{"compound": "Ba2CuSb2", "space_group": "C2/m", "method": "r2SCAN+rVV10", "average Ba Bader charge [e]": 1.27, "average Cu Bader charge [e]": -0.22, "average Sb Bader charge [e]": -1.16}
{"compound": "Sr3PdAg3", "space_group": "C2/m", "method": "r2SCAN meta-GGA", "average Sr Bader charge [e]": 1.34, "average Pd Bader charge [e]": -1.05, "average Ag Bader charge [e]": -0.99}
{"compound": "Hf3NiGe3", "space_group": "C2/m", "method": "r2SCAN meta-GGA", "average Hf Bader charge [e]": 1.45, "average Ni Bader charge [e]": -0.75, "average Ge Bader charge [e]": -1.19}
{"compound": "Ca3Pd", "space_group": "Cmcm", "method": "r2SCAN meta-GGA", "average Ca Bader charge [e]": 0.97, "average Pd Bader charge [e]": -2.90}
{"compound": "CaCu4Ga6", "space_group": "P-6m2", "method": "r2SCAN meta-GGA", "average Ca Bader charge [e]": 1.40, "average Cu Bader charge [e]": -0.43, "average Ga Bader charge [e]": 0.05}
{"compound": "Ba2H3At", "space_group": "P-3m1", "method": "r2SCAN meta-GGA", "average Ba Bader charge [e]": 1.44, "average H Bader charge [e]": -0.71, "average At Bader charge [e]": -0.74}
{"compound": "YHfCo4", "space_group": "F-43m", "method": "r2SCAN meta-GGA", "average Y Bader charge [e]": 1.46, "average Hf Bader charge [e]": 1.34, "average Co Bader charge [e]": -0.70}
{"compound": "TlIn2NpBr6", "space_group": "R3", "method": "r2SCAN+U", "average Tl Bader charge [e]": 0.72, "average In Bader charge [e]": 0.75, "average Np Bader charge [e]": 1.99, "average Br Bader charge [e]": -0.70}
{"compound": "C8H14N4O6P2", "space_group": "P-1", "method": "r2SCAN+rVV10", "average C Bader charge [e]": -0.01, "average H Bader charge [e]": 0.33, "average P Bader charge [e]": 3.65, "average O Bader charge [e]": -1.51, "average N Bader charge [e]": -0.69}
{"compound": "HgS", "space_group": "Pm-3n", "method": "r2SCAN+rVV10", "average Hg Bader charge [e]": 0.60, "average S Bader charge [e]": -0.60}
{"compound": "CaLaPd4Ga2", "space_group": "P-6m2", "method": "r2SCAN meta-GGA", "average Ca Bader charge [e]": 1.40, "average La Bader charge [e]": 1.56, "average Pd Bader charge [e]": -0.85, "average Ga Bader charge [e]": 0.22}
{"compound": "Rb2SrThO4", "space_group": "P2/m", "method": "r2SCAN meta-GGA", "average Rb Bader charge [e]": 0.81, "average Sr Bader charge [e]": 1.56, "average Th Bader charge [e]": 2.62, "average O Bader charge [e]": -1.45}